Computed values

When Pb2FeCoO6 (No. 225) is calculated with DFT (PBEsol), the volume is 11.0 Å³/atom.
We ran SevenNet-l3i5 (machine-learned potential) on CsCl-type CoSi (Pm-3m) and found that its ΔE relative to P213 is 194.1 meV per atom.
When Au2WS4 (No. 111) (+3% axial strain in the [110] direction) is calculated with PBE+D3(BJ), the avg. transverse strain ε_T is -1.095 %.
We ran DFT (PBE) on Mg2TiGeO6 (No. 146) and found that its direction-averaged hole mass m_h (harmonic mean) is 1.652 m₀, its G_H is 85.15 GPa, its Hill Young's modulus E_H is 217.9 GPa, its C11 is 315.1 GPa and its C12 is 133.6 GPa.